- interstitially incorporated Pd in amorphous WN, relaxed from the largest voids, mean over sites: RPBE on r2SCAN geometries (remark: not checked against measurements; a learned potential made the glass; the glass settled further at some sites) E_sol (ref. bulk Pd) 1.02 eV
- Al3 Sc1 (Pm-3m), interstitial Cl atom (Cl_i), most stable site, Cl taken from HCl with release of H2: PBEsol on rescaled r2SCAN geometries (remark: not checked against measurements) heat of solution without zero-point correction 4.09 eV, ZPE-corrected solution energy (ZPE from r2SCAN) 4.08 eV